Simulation summary

## C<sub>12</sub>H<sub>6</sub>Br<sub>4</sub> [C2/c]
r2SCAN+rVV10 shifted to the HSE06 gap results
zero-frequency electronic refractive index: 1.89
optical dielectric constant: 3.58
real refractive index (589 nm): 1.96
optical birefringence (λ → ∞): 0.380
birefringence at 589 nm: 0.431
Abbe number: 19

## MnFe<sub>5</sub>Rh<sub>6</sub> [Cmmm]
r2SCAN results
magnetic moment: 2.27 Bohr magnetons per atom